{"formula": "amorphous InGaZnO4", "case": "O atom (bonded to 1 Ga and 2 Zn; 3.46 Å from the defect) at an O vacancy (charge +2; the missing O was bonded to 1 Ga and 2 Zn; nearest metals Zn at 2.3 Å, Zn at 3.0 Å, Ga at 3.4 Å, Zn at 3.5 Å and Ga at 3.6 Å)", "xc": "HSE06 on r2SCAN geometries", "remark": "such values missed their lab check; a learned potential made the glass; includes a lasting rearrangement of the glass", "C_Q(¹⁷O) [MHz]": 4.54}